| crystal | symmetry | method | plasma frequency ωp [eV] | vF,rms [×10⁵ m/s] | ρλ [×10⁻¹⁶ Ω m²] | lowest Drude plasma frequency [eV] | maximum Drude plasma frequency [eV] | resistivity × MFP along the best axis [×10⁻¹⁶ Ω m²] |
|---|---|---|---|---|---|---|---|---|
| Ga2Y2Zn15 | R-3m, rhombohedral | r²SCAN | 4.48 | 7.68 | 19.9 | 4.22 | 4.97 | 17.2 |
| CaMgGe2 | Pnma | r²SCAN | 3.13 | 4.22 | 22.9 | 1.87 | 4.10 | 13.8 |
| CoCuGe2Hf2 | P3m1, trigonal | r²SCAN | 1.14 | 2.53 | 138 | 0.72 | 1.30 | 119 |
| CrTaSe5 | P21/m | r2SCAN+rVV10 | 1.33 | 2.75 | 83.2 | 0.71 | 1.91 | 44.0 |
| MgY2Zn3 | P-3m1, trigonal | r²SCAN | 3.16 | 3.82 | 20.4 | 2.97 | 3.52 | 17.1 |
| Al2GaLaPd | Imm2, orthorhombic | r²SCAN | 4.64 | 6.15 | 14.5 | 4.31 | 4.85 | 13.3 |
| PdPtRhTa | I-4m2, tetragonal | r²SCAN | 4.79 | 4.80 | 11.8 | 4.63 | 5.10 | 10.6 |
| Ag2In3PdY3 | P-62m, hexagonal | r²SCAN | 3.73 | 4.97 | 18.5 | 2.75 | 5.14 | 9.49 |